Relaxed structures from a DFT study of the reaction Ga(CH3)2* + H* → GaCH3* + CH4(g) (elimination from an adsorbed fragment; the group's CH3 leaves with the other site's H) at the two atoms of one dimer (Ge-Ga(CH3)2 and Ge-H) on otherwise H-covered Si(001)-2×1

They can include metastable forms, forms that only their symmetry keeps from distorting, and reference structures, such as a clean host or a free molecule. Many lattices were held, and may come from another functional. Learned potentials proposed many of the starting structures, and made any amorphous part.

A slab (2 C, 1 Ga, 2 Ge, 53 H and 110 Si atoms), relaxed in r2SCAN+rVV10 with the first 64 atoms held:
168
Lattice="15.3748 0 0 0 15.3748 0 0 0 27.5" pbc="T T F"
H 1.922 0.789 6
H 5.766 0.789 6
H 9.609 0.789 6
H 13.453 0.789 6
H 1.922 3.055 6
H 5.766 3.055 6
H 9.609 3.055 6
H 13.453 3.055 6
H 1.922 4.633 6
H 5.766 4.633 6
H 9.609 4.633 6
H 13.453 4.633 6
H 1.922 6.899 6
H 5.766 6.899 6
H 9.609 6.899 6
H 13.453 6.899 6
H 1.922 8.476 6
H 5.766 8.476 6
H 9.609 8.476 6
H 13.453 8.476 6
H 1.922 10.742 6
H 5.766 10.742 6
H 9.609 10.742 6
H 13.453 10.742 6
H 1.922 12.32 6
H 5.766 12.32 6
H 9.609 12.32 6
H 13.453 12.32 6
H 1.922 14.586 6
H 5.766 14.586 6
H 9.609 14.586 6
H 13.453 14.586 6
Si 1.922 1.922 6.968
Si 5.766 1.922 6.968
Si 9.609 1.922 6.968
Si 13.453 1.922 6.968
Si 1.922 5.766 6.968
Si 5.766 5.766 6.968
Si 9.609 5.766 6.968
Si 13.453 5.766 6.968
Si 1.922 9.609 6.968
Si 5.766 9.609 6.968
Si 9.609 9.609 6.968
Si 13.453 9.609 6.968
Si 1.922 13.453 6.968
Si 5.766 13.453 6.968
Si 9.609 13.453 6.968
Si 13.453 13.453 6.968
Si 0 1.922 8.327
Si 3.844 1.922 8.327
Si 7.687 1.922 8.327
Si 11.531 1.922 8.327
Si 0 5.766 8.327
Si 3.844 5.766 8.327
Si 7.687 5.766 8.327
Si 11.531 5.766 8.327
Si 0 9.609 8.327
Si 3.844 9.609 8.327
Si 7.687 9.609 8.327
Si 11.531 9.609 8.327
Si 0 13.453 8.327
Si 3.844 13.453 8.327
Si 7.687 13.453 8.327
Si 11.531 13.453 8.327
Si 3.875 0 9.682
Si 7.654 0 9.681
Si 11.564 0 9.681
Si 15.342 0 9.682
Si 3.876 3.843 9.682
Si 7.656 3.843 9.683
Si 11.563 3.843 9.683
Si 15.342 3.843 9.681
Si 3.877 7.687 9.683
Si 7.656 7.687 9.685
Si 11.561 7.687 9.684
Si 15.341 7.688 9.685
Si 3.876 11.532 9.681
Si 7.655 11.531 9.683
Si 11.564 11.532 9.681
Si 15.343 11.531 9.683
Si 1.921 0 10.955
Si 9.609 0 10.952
Si 1.921 3.842 10.954
Si 9.609 3.846 10.957
Si 1.922 7.688 10.955
Si 9.61 7.687 10.961
Si 1.922 11.53 10.955
Si 9.611 11.531 10.954
Si 5.764 0 11.121
Si 13.453 0 11.123
Si 5.765 3.843 11.121
Si 13.453 3.842 11.121
Si 5.766 7.688 11.124
Si 13.45 7.687 11.125
Si 5.764 11.533 11.12
Si 13.453 11.531 11.121
Si 1.921 1.921 12.269
Si 9.609 1.921 12.266
Si 1.92 5.764 12.267
Si 9.608 5.765 12.277
Si 1.923 9.609 12.272
Si 9.609 9.612 12.271
Si 1.921 13.452 12.269
Si 9.608 13.454 12.266
Si 5.764 1.921 12.521
Si 13.452 1.921 12.523
Si 5.768 5.763 12.523
Si 13.451 5.761 12.523
Si 5.766 9.614 12.521
Si 13.451 9.611 12.524
Si 5.764 13.454 12.521
Si 13.452 13.453 12.523
Si 0.108 1.921 13.762
Si 3.734 1.92 13.761
Si 7.796 1.917 13.756
Si 11.419 1.916 13.761
Si 11.421 5.74 13.763
Si 0.108 5.763 13.76
Si 3.734 5.762 13.757
Si 7.796 5.761 13.764
Si 0.108 9.609 13.762
Si 3.737 9.609 13.765
Si 7.796 9.616 13.751
Si 11.42 9.63 13.762
Si 0.108 13.452 13.762
Si 3.734 13.452 13.76
Si 7.795 13.458 13.758
Si 11.419 13.457 13.759
Si 0.717 -0.001 14.979
Si 3.125 -0.001 14.979
Si 8.404 0 14.978
Si 10.811 -0.001 14.979
Si 0.717 3.843 14.98
Si 3.125 3.843 14.978
Si 8.399 3.835 14.975
Si 10.807 3.829 14.984
Si 0.715 7.685 14.978
Si 3.122 7.683 14.975
Ge 10.825 7.684 15.024
Si 0.717 11.53 14.98
Si 3.124 11.532 14.981
Si 8.399 11.536 14.969
Si 10.807 11.543 14.979
Ge 8.318 7.698 15.09
H 0.184 -0.001 16.374
H 3.659 -0.001 16.373
H 7.868 0.001 16.371
H 11.346 -0.001 16.373
H 0.185 3.843 16.374
H 3.66 3.846 16.372
H 7.859 3.823 16.368
H 11.34 3.831 16.379
H 0.185 7.684 16.374
H 3.651 7.671 16.372
H 11.412 7.687 16.449
H 0.184 11.531 16.374
H 3.656 11.536 16.376
H 7.868 11.535 16.366
H 11.338 11.543 16.375
H 5.63 9.601 16.806
Ga 7.365 7.762 17.328
C 6.044 9.159 17.714
H 8.398 5.579 18.227
H 5.229 8.768 18.328
H 6.539 9.954 18.283
C 8.019 6.499 18.674
H 8.847 6.973 19.212
H 7.243 6.257 19.404

A slab (2 C, 1 Ga, 2 Ge, 53 H and 110 Si atoms), relaxed in r2SCAN+rVV10 with the first 64 atoms held:
168
Lattice="15.3748 0 0 0 15.3748 0 0 0 27.5" pbc="T T F"
H 1.922 0.789 6
H 5.766 0.789 6
H 9.609 0.789 6
H 13.453 0.789 6
H 1.922 3.055 6
H 5.766 3.055 6
H 9.609 3.055 6
H 13.453 3.055 6
H 1.922 4.633 6
H 5.766 4.633 6
H 9.609 4.633 6
H 13.453 4.633 6
H 1.922 6.899 6
H 5.766 6.899 6
H 9.609 6.899 6
H 13.453 6.899 6
H 1.922 8.476 6
H 5.766 8.476 6
H 9.609 8.476 6
H 13.453 8.476 6
H 1.922 10.742 6
H 5.766 10.742 6
H 9.609 10.742 6
H 13.453 10.742 6
H 1.922 12.32 6
H 5.766 12.32 6
H 9.609 12.32 6
H 13.453 12.32 6
H 1.922 14.586 6
H 5.766 14.586 6
H 9.609 14.586 6
H 13.453 14.586 6
Si 1.922 1.922 6.968
Si 5.766 1.922 6.968
Si 9.609 1.922 6.968
Si 13.453 1.922 6.968
Si 1.922 5.766 6.968
Si 5.766 5.766 6.968
Si 9.609 5.766 6.968
Si 13.453 5.766 6.968
Si 1.922 9.609 6.968
Si 5.766 9.609 6.968
Si 9.609 9.609 6.968
Si 13.453 9.609 6.968
Si 1.922 13.453 6.968
Si 5.766 13.453 6.968
Si 9.609 13.453 6.968
Si 13.453 13.453 6.968
Si 0 1.922 8.327
Si 3.844 1.922 8.327
Si 7.687 1.922 8.327
Si 11.531 1.922 8.327
Si 0 5.766 8.327
Si 3.844 5.766 8.327
Si 7.687 5.766 8.327
Si 11.531 5.766 8.327
Si 0 9.609 8.327
Si 3.844 9.609 8.327
Si 7.687 9.609 8.327
Si 11.531 9.609 8.327
Si 0 13.453 8.327
Si 3.844 13.453 8.327
Si 7.687 13.453 8.327
Si 11.531 13.453 8.327
Si 3.875 0 9.681
Si 7.655 0 9.681
Si 11.567 0 9.679
Si 15.342 0 9.682
Si 3.877 3.844 9.682
Si 7.655 3.843 9.681
Si 11.565 3.843 9.681
Si 15.343 3.843 9.681
Si 3.878 7.687 9.685
Si 7.658 7.687 9.687
Si 11.559 7.687 9.687
Si 15.339 7.687 9.685
Si 3.877 11.531 9.682
Si 7.655 11.531 9.681
Si 11.564 11.531 9.682
Si 15.343 11.532 9.681
Si 9.613 0 10.947
Si 1.922 0 10.955
Si 1.922 3.844 10.955
Si 9.61 3.847 10.95
Si 1.921 7.687 10.955
Si 9.608 7.688 10.969
Si 1.922 11.531 10.955
Si 9.609 11.528 10.954
Si 5.764 0 11.118
Si 13.454 0 11.123
Si 5.766 3.845 11.121
Si 13.455 3.842 11.12
Si 5.768 7.687 11.127
Si 13.449 7.687 11.127
Si 5.766 11.53 11.121
Si 13.454 11.533 11.12
Si 1.923 1.922 12.269
Si 9.613 1.921 12.258
Si 1.922 5.766 12.27
Si 9.605 5.76 12.278
Si 1.922 9.609 12.27
Si 9.602 9.614 12.282
Si 1.922 13.452 12.269
Si 9.612 13.454 12.26
Si 5.765 1.92 12.518
Si 13.453 1.922 12.523
Si 5.769 5.763 12.527
Si 13.453 5.76 12.524
Si 5.77 9.611 12.528
Si 13.453 9.614 12.524
Si 5.765 13.454 12.518
Si 13.453 13.453 12.523
Si 7.8 1.913 13.745
Si 7.799 13.46 13.748
Si 0.11 1.922 13.761
Si 3.736 1.922 13.761
Si 11.419 1.919 13.76
Si 11.423 5.735 13.76
Si 0.11 5.764 13.762
Si 3.736 5.765 13.761
Si 7.797 5.752 13.77
Si 0.11 9.61 13.763
Si 3.736 9.61 13.761
Si 7.795 9.621 13.777
Si 11.423 9.641 13.76
Si 0.11 13.453 13.762
Si 3.736 13.453 13.76
Si 11.42 13.458 13.758
Si 0.719 0 14.979
Si 3.126 0 14.978
Si 8.405 0 14.971
Si 10.811 0 14.976
Si 0.72 3.843 14.98
Si 3.127 3.843 14.979
Si 8.393 3.824 14.972
Si 10.802 3.828 14.988
Si 0.718 7.687 14.98
Si 3.127 7.687 14.978
Ge 10.824 7.688 15
Si 0.72 11.532 14.98
Si 3.127 11.531 14.979
Si 10.805 11.549 14.986
Si 8.396 11.551 14.977
Ge 8.299 7.684 15.1
H 0.186 0 16.373
H 3.66 0 16.373
H 7.866 0.003 16.364
H 11.346 0 16.37
H 0.186 3.842 16.374
H 3.663 3.845 16.373
H 7.839 3.791 16.357
H 11.333 3.832 16.384
H 0.188 7.687 16.376
H 3.664 7.688 16.373
H 11.411 7.683 16.431
H 0.187 11.532 16.375
H 3.663 11.531 16.373
H 11.343 11.548 16.379
H 7.851 11.585 16.365
Ga 8.281 7.667 17.525
H 9.202 5.31 17.96
H 9.061 10.049 18.053
H 7.499 5.403 18.397
C 8.451 5.942 18.441
H 7.34 9.879 18.379
C 8.308 9.38 18.478
H 8.723 6.09 19.489
H 8.521 9.23 19.539

A slab (2 C, 1 Ga, 2 Ge, 53 H and 110 Si atoms), relaxed in r2SCAN+rVV10 with the first 64 atoms held:
168
Lattice="15.3748 0 0 0 15.3748 0 0 0 27.5" pbc="T T F"
H 1.922 0.789 6
H 5.766 0.789 6
H 9.609 0.789 6
H 13.453 0.789 6
H 1.922 3.055 6
H 5.766 3.055 6
H 9.609 3.055 6
H 13.453 3.055 6
H 1.922 4.633 6
H 5.766 4.633 6
H 9.609 4.633 6
H 13.453 4.633 6
H 1.922 6.899 6
H 5.766 6.899 6
H 9.609 6.899 6
H 13.453 6.899 6
H 1.922 8.476 6
H 5.766 8.476 6
H 9.609 8.476 6
H 13.453 8.476 6
H 1.922 10.742 6
H 5.766 10.742 6
H 9.609 10.742 6
H 13.453 10.742 6
H 1.922 12.32 6
H 5.766 12.32 6
H 9.609 12.32 6
H 13.453 12.32 6
H 1.922 14.586 6
H 5.766 14.586 6
H 9.609 14.586 6
H 13.453 14.586 6
Si 1.922 1.922 6.968
Si 5.766 1.922 6.968
Si 9.609 1.922 6.968
Si 13.453 1.922 6.968
Si 1.922 5.766 6.968
Si 5.766 5.766 6.968
Si 9.609 5.766 6.968
Si 13.453 5.766 6.968
Si 1.922 9.609 6.968
Si 5.766 9.609 6.968
Si 9.609 9.609 6.968
Si 13.453 9.609 6.968
Si 1.922 13.453 6.968
Si 5.766 13.453 6.968
Si 9.609 13.453 6.968
Si 13.453 13.453 6.968
Si 0 1.922 8.327
Si 3.844 1.922 8.327
Si 7.687 1.922 8.327
Si 11.531 1.922 8.327
Si 0 5.766 8.327
Si 3.844 5.766 8.327
Si 7.687 5.766 8.327
Si 11.531 5.766 8.327
Si 0 9.609 8.327
Si 3.844 9.609 8.327
Si 7.687 9.609 8.327
Si 11.531 9.609 8.327
Si 0 13.453 8.327
Si 3.844 13.453 8.327
Si 7.687 13.453 8.327
Si 11.531 13.453 8.327
Si 3.876 0 9.682
Si 7.654 0 9.681
Si 11.565 0 9.681
Si 15.342 0 9.682
Si 3.874 3.842 9.679
Si 7.655 3.842 9.68
Si 11.564 3.842 9.68
Si 15.344 3.842 9.679
Si 3.878 7.688 9.685
Si 7.66 7.688 9.689
Si 11.559 7.688 9.689
Si 15.339 7.688 9.686
Si 3.875 11.532 9.681
Si 7.654 11.532 9.68
Si 11.564 11.532 9.681
Si 15.342 11.531 9.682
Si 1.922 0 10.955
Si 9.61 0.003 10.951
Si 1.922 3.844 10.954
Si 9.609 3.848 10.951
Si 1.922 7.687 10.955
Si 9.609 7.69 10.974
Si 1.921 11.53 10.955
Si 9.608 11.531 10.952
Si 5.765 -0.001 11.121
Si 13.453 0 11.122
Si 5.763 3.839 11.114
Si 13.456 3.839 11.114
Si 5.769 7.688 11.127
Si 13.449 7.687 11.13
Si 5.765 11.532 11.119
Si 13.453 11.532 11.12
Si 1.922 1.922 12.268
Si 9.61 1.926 12.263
Si 1.922 5.765 12.269
Si 9.611 5.764 12.282
Si 1.922 9.609 12.27
Si 9.609 9.616 12.285
Si 1.922 13.452 12.269
Si 9.609 13.455 12.26
Si 5.765 1.921 12.521
Si 13.454 1.922 12.521
Si 5.759 5.754 12.515
Si 13.458 5.753 12.517
Si 5.766 9.615 12.527
Si 13.45 9.616 12.529
Si 5.764 13.453 12.521
Si 13.454 13.453 12.521
Si 7.786 5.734 13.748
Si 0.109 1.922 13.761
Si 3.734 1.922 13.761
Si 7.798 1.917 13.756
Si 11.421 1.917 13.757
Si 11.433 5.737 13.752
Si 0.109 5.764 13.761
Si 3.734 5.764 13.761
Si 0.109 9.609 13.764
Si 3.734 9.609 13.763
Si 7.798 9.646 13.767
Si 11.418 9.643 13.771
Si 0.109 13.452 13.762
Si 3.734 13.452 13.762
Si 7.798 13.463 13.753
Si 11.42 13.462 13.754
Si 0.718 0 14.979
Si 3.126 0 14.978
Si 8.407 0.002 14.976
Si 10.813 0.002 14.975
Si 0.718 3.843 14.979
Si 3.125 3.843 14.979
Si 8.405 3.831 14.978
Si 10.814 3.831 14.98
Si 0.718 7.686 14.979
Si 3.127 7.686 14.979
Ge 8.263 7.684 15.03
Ge 10.964 7.684 15.045
Si 0.718 11.531 14.98
Si 3.125 11.531 14.98
Si 8.404 11.558 14.988
Si 10.813 11.558 14.989
H 0.186 0 16.373
H 3.659 0 16.373
H 7.871 0 16.37
H 11.35 0.001 16.369
H 0.185 3.842 16.374
H 3.659 3.843 16.374
H 7.872 3.838 16.376
H 11.344 3.834 16.379
H 0.186 7.685 16.374
H 3.662 7.686 16.373
H 0.185 11.533 16.375
H 3.659 11.533 16.375
H 7.853 11.567 16.376
H 11.358 11.574 16.38
Ga 9.595 7.325 17.002
H 10.232 9.628 17.845
H 8.475 9.553 18.249
H 9.74 5.299 18.464
C 9.458 9.902 18.571
H 9.438 10.991 18.622
C 9.597 6.358 18.694
H 8.643 6.49 19.207
H 10.417 6.699 19.327
H 9.704 9.481 19.545

A slab (2 C, 1 Ga, 2 Ge, 53 H and 110 Si atoms), relaxed in r2SCAN+rVV10 with the first 64 atoms held:
168
Lattice="15.3748 0 0 0 15.3748 0 0 0 27.5" pbc="T T F"
H 1.922 0.789 6
H 5.766 0.789 6
H 9.609 0.789 6
H 13.453 0.789 6
H 1.922 3.055 6
H 5.766 3.055 6
H 9.609 3.055 6
H 13.453 3.055 6
H 1.922 4.633 6
H 5.766 4.633 6
H 9.609 4.633 6
H 13.453 4.633 6
H 1.922 6.899 6
H 5.766 6.899 6
H 9.609 6.899 6
H 13.453 6.899 6
H 1.922 8.476 6
H 5.766 8.476 6
H 9.609 8.476 6
H 13.453 8.476 6
H 1.922 10.742 6
H 5.766 10.742 6
H 9.609 10.742 6
H 13.453 10.742 6
H 1.922 12.32 6
H 5.766 12.32 6
H 9.609 12.32 6
H 13.453 12.32 6
H 1.922 14.586 6
H 5.766 14.586 6
H 9.609 14.586 6
H 13.453 14.586 6
Si 1.922 1.922 6.968
Si 5.766 1.922 6.968
Si 9.609 1.922 6.968
Si 13.453 1.922 6.968
Si 1.922 5.766 6.968
Si 5.766 5.766 6.968
Si 9.609 5.766 6.968
Si 13.453 5.766 6.968
Si 1.922 9.609 6.968
Si 5.766 9.609 6.968
Si 9.609 9.609 6.968
Si 13.453 9.609 6.968
Si 1.922 13.453 6.968
Si 5.766 13.453 6.968
Si 9.609 13.453 6.968
Si 13.453 13.453 6.968
Si 0 1.922 8.327
Si 3.844 1.922 8.327
Si 7.687 1.922 8.327
Si 11.531 1.922 8.327
Si 0 5.766 8.327
Si 3.844 5.766 8.327
Si 7.687 5.766 8.327
Si 11.531 5.766 8.327
Si 0 9.609 8.327
Si 3.844 9.609 8.327
Si 7.687 9.609 8.327
Si 11.531 9.609 8.327
Si 0 13.453 8.327
Si 3.844 13.453 8.327
Si 7.687 13.453 8.327
Si 11.531 13.453 8.327
Si 3.876 0 9.682
Si 7.654 0 9.681
Si 11.564 0 9.681
Si 15.342 0 9.682
Si 3.877 3.843 9.682
Si 7.656 3.843 9.683
Si 11.563 3.843 9.683
Si 15.342 3.843 9.681
Si 3.877 7.687 9.683
Si 7.656 7.687 9.685
Si 11.562 7.687 9.684
Si 15.341 7.688 9.685
Si 3.876 11.532 9.681
Si 7.656 11.531 9.683
Si 11.564 11.532 9.681
Si 15.343 11.531 9.683
Si 1.922 -0.001 10.955
Si 9.609 0 10.952
Si 1.922 3.843 10.954
Si 9.609 3.846 10.957
Si 1.922 7.688 10.955
Si 9.61 7.687 10.961
Si 1.923 11.53 10.955
Si 9.611 11.531 10.954
Si 5.764 0 11.121
Si 13.453 0 11.122
Si 5.766 3.843 11.121
Si 13.453 3.842 11.121
Si 5.766 7.688 11.125
Si 13.45 7.687 11.126
Si 5.764 11.533 11.12
Si 13.453 11.532 11.121
Si 1.921 1.921 12.268
Si 9.61 1.921 12.266
Si 1.92 5.764 12.267
Si 9.608 5.765 12.277
Si 1.923 9.609 12.271
Si 9.609 9.612 12.27
Si 1.921 13.452 12.268
Si 9.609 13.454 12.266
Si 5.765 1.921 12.521
Si 13.452 1.921 12.524
Si 5.769 5.763 12.524
Si 13.452 5.761 12.523
Si 5.766 9.614 12.521
Si 13.451 9.611 12.524
Si 5.765 13.454 12.521
Si 13.452 13.453 12.523
Si 0.109 1.921 13.762
Si 3.734 1.92 13.761
Si 7.796 1.917 13.756
Si 11.42 1.915 13.762
Si 11.422 5.739 13.762
Si 0.108 5.763 13.761
Si 3.735 5.763 13.756
Si 7.797 5.762 13.766
Si 0.109 9.609 13.762
Si 3.737 9.609 13.765
Si 7.796 9.616 13.751
Si 11.421 9.63 13.761
Si 0.109 13.452 13.761
Si 3.734 13.452 13.76
Si 7.796 13.458 13.758
Si 11.42 13.457 13.759
Si 0.718 -0.001 14.979
Si 3.126 -0.001 14.979
Si 8.404 0 14.978
Si 0.719 3.843 14.979
Si 3.126 3.843 14.977
Si 8.4 3.835 14.974
Si 10.808 3.829 14.984
Si 0.716 7.685 14.978
Si 3.123 7.683 14.975
Ge 10.828 7.683 15.023
Si 0.718 11.531 14.98
Si 3.125 11.532 14.981
Si 8.399 11.536 14.97
Si 10.807 11.543 14.979
Si 10.811 15.373 14.979
Ge 8.321 7.7 15.092
H 3.66 -0.001 16.373
H 7.868 0 16.371
H 11.345 -0.001 16.373
H 0.186 3.844 16.374
H 3.661 3.846 16.372
H 7.861 3.822 16.368
H 11.34 3.832 16.379
H 0.187 7.684 16.374
H 3.654 7.669 16.371
H 11.413 7.686 16.448
H 0.185 11.531 16.374
H 3.656 11.538 16.376
H 7.868 11.537 16.367
H 11.339 11.542 16.375
H 0.185 15.373 16.374
H 5.605 9.576 16.808
Ga 7.367 7.762 17.33
C 6.041 9.153 17.716
H 8.33 5.55 18.228
H 6.543 9.963 18.258
H 5.242 8.769 18.355
C 8.037 6.503 18.672
H 8.93 6.939 19.134
H 7.303 6.327 19.461

A slab (1 C, 1 Ga, 2 Ge, 49 H and 110 Si atoms), relaxed in r2SCAN+rVV10 with the first 64 atoms held:
163
Lattice="15.3748 0 0 0 15.3748 0 0 0 27.5" pbc="T T F"
H 1.922 0.789 6
H 5.766 0.789 6
H 9.609 0.789 6
H 13.453 0.789 6
H 1.922 3.055 6
H 5.766 3.055 6
H 9.609 3.055 6
H 13.453 3.055 6
H 1.922 4.633 6
H 5.766 4.633 6
H 9.609 4.633 6
H 13.453 4.633 6
H 1.922 6.899 6
H 5.766 6.899 6
H 9.609 6.899 6
H 13.453 6.899 6
H 1.922 8.476 6
H 5.766 8.476 6
H 9.609 8.476 6
H 13.453 8.476 6
H 1.922 10.742 6
H 5.766 10.742 6
H 9.609 10.742 6
H 13.453 10.742 6
H 1.922 12.32 6
H 5.766 12.32 6
H 9.609 12.32 6
H 13.453 12.32 6
H 1.922 14.586 6
H 5.766 14.586 6
H 9.609 14.586 6
H 13.453 14.586 6
Si 1.922 1.922 6.968
Si 5.766 1.922 6.968
Si 9.609 1.922 6.968
Si 13.453 1.922 6.968
Si 1.922 5.766 6.968
Si 5.766 5.766 6.968
Si 9.609 5.766 6.968
Si 13.453 5.766 6.968
Si 1.922 9.609 6.968
Si 5.766 9.609 6.968
Si 9.609 9.609 6.968
Si 13.453 9.609 6.968
Si 1.922 13.453 6.968
Si 5.766 13.453 6.968
Si 9.609 13.453 6.968
Si 13.453 13.453 6.968
Si 0 1.922 8.327
Si 3.844 1.922 8.327
Si 7.687 1.922 8.327
Si 11.531 1.922 8.327
Si 0 5.766 8.327
Si 3.844 5.766 8.327
Si 7.687 5.766 8.327
Si 11.531 5.766 8.327
Si 0 9.609 8.327
Si 3.844 9.609 8.327
Si 7.687 9.609 8.327
Si 11.531 9.609 8.327
Si 0 13.453 8.327
Si 3.844 13.453 8.327
Si 7.687 13.453 8.327
Si 11.531 13.453 8.327
Si 3.876 0 9.682
Si 7.654 0 9.682
Si 11.564 0 9.682
Si 15.342 0 9.682
Si 3.874 3.841 9.678
Si 7.656 3.843 9.682
Si 11.562 3.843 9.682
Si 15.345 3.841 9.678
Si 3.879 7.688 9.685
Si 7.658 7.687 9.688
Si 11.559 7.687 9.688
Si 15.339 7.688 9.685
Si 3.876 11.532 9.681
Si 7.654 11.532 9.68
Si 11.565 11.532 9.679
Si 15.343 11.532 9.681
Si 9.61 11.535 10.947
Si 1.922 0 10.954
Si 9.609 0.002 10.953
Si 1.922 3.844 10.954
Si 9.609 3.849 10.959
Si 1.921 7.687 10.955
Si 9.609 7.688 10.971
Si 1.922 11.53 10.955
Si 5.766 -0.001 11.122
Si 13.454 -0.001 11.122
Si 5.762 3.837 11.112
Si 13.457 3.837 11.112
Si 5.769 7.686 11.128
Si 13.45 7.686 11.128
Si 5.765 11.532 11.12
Si 13.454 11.533 11.119
Si 1.922 1.922 12.267
Si 9.609 1.924 12.266
Si 1.921 5.765 12.268
Si 9.608 5.77 12.291
Si 1.922 9.609 12.27
Si 9.609 9.618 12.274
Si 1.922 13.453 12.268
Si 9.609 13.454 12.264
Si 5.765 1.921 12.521
Si 13.454 1.921 12.521
Si 5.758 5.751 12.514
Si 13.461 5.751 12.514
Si 5.765 9.614 12.526
Si 13.453 9.615 12.525
Si 5.765 13.452 12.522
Si 13.454 13.453 12.522
Si 0.11 1.921 13.761
Si 3.734 1.921 13.76
Si 7.797 1.915 13.759
Si 11.421 1.915 13.758
Si 7.778 5.735 13.754
Si 11.439 5.734 13.752
Si 0.109 5.762 13.761
Si 3.733 5.762 13.76
Si 0.109 9.609 13.764
Si 3.734 9.608 13.764
Si 7.801 9.649 13.758
Si 11.417 9.649 13.756
Si 0.11 13.452 13.761
Si 3.734 13.451 13.762
Si 7.798 13.46 13.758
Si 11.421 13.46 13.757
Si 0.718 -0.001 14.978
Si 3.125 -0.001 14.978
Si 8.407 0 14.978
Si 10.813 0.001 14.978
Si 0.719 3.842 14.979
Si 3.126 3.842 14.979
Si 8.404 3.83 14.98
Si 10.814 3.83 14.979
Si 0.717 7.685 14.978
Si 3.126 7.684 14.979
Ge 8.263 7.691 15.03
Ge 10.955 7.691 15.028
Si 0.718 11.531 14.98
Si 3.125 11.53 14.981
Si 8.407 11.553 14.99
Si 10.814 11.552 14.989
H 0.185 0 16.373
H 3.659 0 16.372
H 11.35 0.001 16.371
H 0.184 3.841 16.373
H 3.661 3.842 16.373
H 7.874 3.833 16.379
H 11.346 3.833 16.377
H 0.184 7.683 16.373
H 3.659 7.682 16.374
H 0.184 11.533 16.374
H 3.659 11.533 16.375
H 7.864 11.547 16.381
H 11.355 11.546 16.381
H 7.87 15.373 16.371
Ga 9.611 7.324 16.991
H 9.77 5.302 18.461
C 9.62 6.362 18.687
H 8.669 6.488 19.206
H 10.441 6.709 19.316
